polar orthorhombic (Pca21) Hf0.5Zr0.5O2 with Al on 12.5% of the cation sites and F on 6.25% of the anion sites, stress-free, one quasi-random Hf14Zr14Al4O60F4 cell, uniform polarization reversal through the tetragonal structure
functional: LDA
remark: the same calculation in r2SCAN+rVV10 missed its lab check; a more distorted form of the stress-free polar phase is lower; the tetragonal structure is distorted; real films switch at far lower fields
E_c,int from the path's maximum slope, forward direction: 16.4 MV/cm
ideal coercive field from the steepest point of the switching energy profile, backward: 16.0 MV/cm

polar o-Hf0.5Zr0.5O2 co-doped on the cation sublattice with Gd (3.12%) and Ta (3.12%), stress-free, one quasi-random Hf15Zr15GdTaO64 cell, uniform polarization reversal with oxygen crossing the cation planes, through Pbcm
functional: r²SCAN+rVV10
remark: this method missed its lab check; real films switch at far lower fields
E_c,int from the path's maximum slope, forward direction: 15.8 MV/cm
ideal coercive field from the steepest point of the switching energy profile, backward: 16.1 MV/cm

Si-alloyed polar Pca2₁ ZrO2 with Si on 6.25% of cation sites, (001) film at -3% biaxial strain, one quasi-random Zr30Si2O64 cell, uniform polarization reversal with the polar and spacer layers swapping roles
functional: r²SCAN+rVV10
remark: this method missed its lab check; real films switch at far lower fields
E_c,int from the path's maximum slope, forward direction: 15.0 MV/cm
ideal coercive field from the steepest point of the switching energy profile, backward: 15.0 MV/cm

polar orthorhombic (Pca21) HfO2 with Zr on 50% of the cation sites, stress-free, one quasi-random Hf16Zr16O64 cell, uniform polarization reversal with the polar and spacer layers swapping roles
functional: LDA
remark: the same calculation in r2SCAN+rVV10 missed its lab check; another path to the same state is lower; real films switch at far lower fields
E_c,int from the path's maximum slope, forward direction: 21.9 MV/cm
ideal coercive field from the steepest point of the switching energy profile, backward: 21.9 MV/cm

polar o-ZrO2 co-doped on the cation sublattice with Y (12.5%) and Mo (6.25%), stress-free, one quasi-random Zr26Y4Mo2O64 cell, uniform polarization reversal with oxygen crossing the cation planes, through Pbcm
functional: r²SCAN+rVV10
remark: this method missed its lab check; real films switch at far lower fields
E_c,int from the path's maximum slope, forward direction: 15.4 MV/cm
ideal coercive field from the steepest point of the switching energy profile, backward: 15.6 MV/cm

polar Pca2₁ Hf0.5Zr0.5O2 containing Gd on 6.25% of cation sites together with compensating O-site vacancies on 1.56% of O sites, (001) film at +1% biaxial strain, one quasi-random Hf15Zr15Gd2O63 cell, uniform polarization reversal through the tetragonal structure
functional: LDA
remark: the same calculation in r2SCAN+rVV10 missed its lab check; the tetragonal structure is no minimum here, so the path may pass by others; real films switch at far lower fields
E_c,int from the path's maximum slope, forward direction: 10.2 MV/cm
ideal coercive field from the steepest point of the switching energy profile, backward: 8.7 MV/cm

polar orthorhombic (Pca21) HfO2 with Sr on 3.12% of the cation sites and compensating vacancies on 1.56% of the O sites, (001) film at +1% biaxial strain, one quasi-random Hf31SrO63 cell, uniform polarization reversal with oxygen crossing the cation planes, through Pbcm
functional: r²SCAN+rVV10
remark: this method missed its lab check; real films switch at far lower fields
E_c,int from the path's maximum slope, forward direction: 17.8 MV/cm
ideal coercive field from the steepest point of the switching energy profile, backward: 17.7 MV/cm

w-Al0.75Sc0.25N with Zn at 18.8% of the metal sites and charge-balancing vacancies at 6.25% of the N sites, stress-free, one quasi-random Al27Sc12Zn9N45 cell, uniform polarization reversal through the layered hexagonal structure
functional: r²SCAN+rVV10
remark: this method missed its lab check; real films switch at far lower fields
E_c,int from the path's maximum slope, forward direction: 13.1 MV/cm
ideal coercive field from the steepest point of the switching energy profile, backward: 14.4 MV/cm

gadolinium- and titanium-doped Pca2_1 HfO2 with the two dopants on 6.25% and 3.12% of the cation sites respectively and 1.56% of the O sites vacant for charge compensation, stress-free, one quasi-random Hf29Gd2TiO63 cell, uniform polarization reversal through the tetragonal structure
functional: r2SCAN
remark: the same calculation in r2SCAN+rVV10 missed its lab check; the tetragonal structure is distorted; real films switch at far lower fields
E_c,int from the path's maximum slope, forward direction: 13.2 MV/cm
ideal coercive field from the steepest point of the switching energy profile, backward: 16.1 MV/cm

Be,O-codoped wurtzite Al0.67Sc0.33N with 4.17% of the cation sites occupied by Be and 4.17% of the anion sites by O, stress-free, one quasi-random Al30Sc16Be2N46O2 cell, uniform polarization reversal through the layered hexagonal structure
functional: r²SCAN+rVV10
remark: this method missed its lab check; real films switch at far lower fields
E_c,int from the path's maximum slope, forward direction: 12.0 MV/cm
ideal coercive field from the steepest point of the switching energy profile, backward: 13.1 MV/cm

wz-AlN:Mg,Ti with 8.33% Mg and 8.33% Ti as percentages of all cation sites, (0001) film at -3% biaxial strain, one quasi-random Al40Mg4Ti4N48 cell, uniform polarization reversal through the layered hexagonal structure
functional: PBEsol
remark: the same calculation in r2SCAN+rVV10 missed its lab check; real films switch at far lower fields
E_c,int from the path's maximum slope, forward direction: 41.4 MV/cm
ideal coercive field from the steepest point of the switching energy profile, backward: 40.3 MV/cm

polar orthorhombic (Pca21) HfO2 with Ce on 6.25% of the cation sites, (111) film at -2% biaxial strain, one quasi-random Hf30Ce2O64 cell, uniform polarization reversal with the polar and spacer layers swapping roles
functional: LDA
remark: the same calculation in r2SCAN+rVV10 missed its lab check; real films switch at far lower fields
E_c,int from the path's maximum slope, forward direction: 12.7 MV/cm
ideal coercive field from the steepest point of the switching energy profile, backward: 12.7 MV/cm

wurtzite AlN with Y on 16.7% of the cation sites, (0001) film at -2% biaxial strain, one quasi-random Al40Y8N48 cell, uniform polarization reversal through the layered hexagonal structure
functional: r²SCAN+rVV10
remark: this method missed its lab check; real films switch at far lower fields
E_c,int from the path's maximum slope, forward direction: 43.8 MV/cm
ideal coercive field from the steepest point of the switching energy profile, backward: 43.0 MV/cm

wurtzite Al0.75Sc0.25N with Y on 16.7% of the cation sites, (0001) film at -1% biaxial strain, one quasi-random Al28Sc12Y8N48 cell, uniform polarization reversal through the layered hexagonal structure
functional: LDA
remark: the same calculation in r2SCAN+rVV10 missed its lab check; real films switch at far lower fields
E_c,int from the path's maximum slope, forward direction: 24.0 MV/cm
ideal coercive field from the steepest point of the switching energy profile, backward: 23.7 MV/cm

polar orthorhombic ZrO2 doped with 6.25% Y (cation-site basis) with both compensating (1.56%) and uncompensated (3.12%) vacancies on the O sites, stress-free, one quasi-random Zr30Y2O61 cell, uniform polarization reversal with oxygen crossing the cation planes, through Pbcm
functional: LDA
remark: the same calculation in r2SCAN+rVV10 missed its lab check; real films switch at far lower fields
E_c,int from the path's maximum slope, forward direction: 13.0 MV/cm
ideal coercive field from the steepest point of the switching energy profile, backward: 11.6 MV/cm

Ti-alloyed polar Pca2₁ ZrO2 with Ti on 6.25% of cation sites, (111) film at 0% biaxial strain, one quasi-random Zr30Ti2O64 cell, uniform polarization reversal with the polar and spacer layers swapping roles
functional: PBEsol
remark: the same calculation in r2SCAN+rVV10 missed its lab check; real films switch at far lower fields
E_c,int from the path's maximum slope, forward direction: 10.0 MV/cm
ideal coercive field from the steepest point of the switching energy profile, backward: 9.7 MV/cm